Calculated properties

| Formula | Symmetry | Case | Functional | Result |
|---|---|---|---|---|
| W3Pd2 | I4/mmm, No. 139 | cell parameters taken from Nb3Pd2 | SCAN | calculated band gap 0.00 eV |
| cubic MgMn2O4 | - | - | OFR2 | density of states within about 0.4 eV of the Fermi level 0.556 states/eV per atom; spin polarisation near the Fermi level 91.72 %; largest spin moment on one atom 3.726 μB |
| In3Al4P4As3 | R3m, No. 160 | P = 3 GPa | HSE06 hybrid DFT | volume 22.8 Å³/atom |
| Tl3SeO3F3 | R3m | - | AK13 | onset of strong absorption (10 per μm) 2.646 eV; reflectance at 589 nm 13.53 %; refractive index at 589 nm 2.164; extinction coefficient at 589 nm 0.000; refractive index at 193 nm 2.273; extinction coefficient at 193 nm 0.723 |
| ZrPdGe | P6_3mc, No. 186 | - | r²SCAN+SOC | volume 17.8 Å³/atom |
| hcp Ru | P63/mmc | +0.8% biaxial strain in the (0001) plane | EAM (force field) | lowest optical phonon at the zone centre (negative if imaginary) 175.9 cm⁻¹ |
| In2GeS4 | I-4m2 | at 2 GPa | r2SCAN meta-GGA | volume 21.0 Å³/atom |
| HfZr2S6 | P-31m, No. 162 | - | PBE0 | calculated band gap 2.42 eV |